DFT results

r2SCAN gives hexagonal Pd1 Si3 Sr2 [P6/mmm] an elastic constant (C11) of 162 GPa, an elastic constant (C12) of 48.0 GPa, an elastic constant (C13) of 35.9 GPa, an elastic constant (C33) of 88.2 GPa and an elastic constant (C44) of 37.8 GPa.
r2SCAN+rVV10 gives orthorhombic Ga1 Sc1 Te3 [Pnma] an elastic constant (C11) of 40.0 GPa, an elastic constant (C12) of 16.0 GPa, an elastic constant (C13) of 19.6 GPa, an elastic constant (C22) of 75.3 GPa, an elastic constant (C23) of 10.3 GPa and an elastic constant (C33) of 39.8 GPa.
r2SCAN predicts that Ga8Al [P-1] has an elastic constant (C11) of 117 GPa, an elastic constant (C12) of 43.5 GPa, an elastic constant (C13) of 36.2 GPa, an elastic constant (C22) of 94.9 GPa, an elastic constant (C23) of 43.6 GPa and an elastic constant (C33) of 102 GPa.
r2SCAN gives tetragonal Mo5 V4 W1 [P4/mmm] an elastic constant (C11) of 430 GPa, an elastic constant (C12) of 160 GPa, an elastic constant (C13) of 158 GPa, an elastic constant (C33) of 432 GPa, an elastic constant (C44) of 53.6 GPa and an elastic constant (C66) of 62.4 GPa.
r2SCAN+rVV10 gives orthorhombic Ba2 Cu1 S5 Zr1 [Cmc21] an elastic constant (C11) of 103 GPa, an elastic constant (C12) of 31.8 GPa, an elastic constant (C13) of 41.1 GPa, an elastic constant (C22) of 60.3 GPa, an elastic constant (C23) of 36.9 GPa and an elastic constant (C33) of 73.9 GPa.
r2SCAN predicts that orthorhombic Cu3 Ga2 Sr1 [Cmcm] has an elastic constant (C44) of 48.5 GPa, an elastic constant (C55) of 30.2 GPa and an elastic constant (C66) of 29.1 GPa.
r2SCAN gives Mg6PtAu2 [Immm] an elastic constant (C44) of 13.7 GPa, an elastic constant (C55) of 21.2 GPa and an elastic constant (C66) of 14.2 GPa.
r2SCAN predicts that orthorhombic Fe6 Ga6 Yb1 [Immm] has an elastic constant (C44) of 47.3 GPa, an elastic constant (C55) of 89.6 GPa and an elastic constant (C66) of 51.8 GPa.
r2SCAN+rVV10 predicts that monoclinic As5 Bi1 Y6 [C2/m] has an elastic constant (C44) of 66.5 GPa, an elastic constant (C55) of 67.1 GPa, an elastic constant (C66) of 53.2 GPa, an elastic constant (C15) of -19.2 GPa, an elastic constant (C25) of 19.4 GPa and an elastic constant (C35) of 0.0 GPa.
r2SCAN predicts that monoclinic Au1 Ir1 La4 [P21/m] has an elastic constant (C11) of 59.2 GPa, an elastic constant (C12) of 29.5 GPa, an elastic constant (C13) of 39.1 GPa, an elastic constant (C22) of 52.6 GPa, an elastic constant (C23) of 32.4 GPa and an elastic constant (C33) of 92.5 GPa.
r2SCAN predicts that triclinic Bi1 Cu1 O8 W2 [P-1] has an elastic constant (C45) of -14.1 GPa, an elastic constant (C46) of 0.1 GPa and an elastic constant (C56) of 8.8 GPa.
r2SCAN gives LaMg12 [I4/mmm] an elastic constant (C11) of 93.2 GPa, an elastic constant (C12) of 7.7 GPa, an elastic constant (C13) of 22.3 GPa, an elastic constant (C33) of 70.1 GPa, an elastic constant (C44) of 31.9 GPa and an elastic constant (C66) of 25.6 GPa.